Calculated properties

Crystal  System  Theory  Remark  Thermodynamic transition level ε(+4/+2) relative to the valence band maximum of amorphous In2O3 [eV]
O vacancy decorated with 2 H atoms near the amorphous HfO2/amorphous In2O3 interface  6.5 Å into the amorphous In2O3 from interface 1  TASK  one site in one model; one charge is only metastable; the glass itself may hold the carrier; the passivant doesn't stay bonded at the defect; a nearby site is lower; a lower state of another sort isn't counted; includes a wider rearrangement of the stack; an unsure charge correction; the same calculation in HSE06 missed its lab check  2.58